Computed values

tantalum diffusion in bulk face-centered cubic copper; GGA-PBEsol (remark: the same calculation in r2SCAN missed its lab check); migration barrier of the pair of substitutional Ta and a vacancy on Cu sites: 0.75 eV